Computed values

N12 gives Sb3InTe6 (space group R3m) a DOS near EF (about ±0.4 eV) of 0.178 states/eV per atom.
BEEF-vdW gives Co2PtAl4 (space group R-3m) (R-3m order with 50% unlike pairs) a DOS near EF (about ±0.4 eV) of 0.465 states/eV per atom.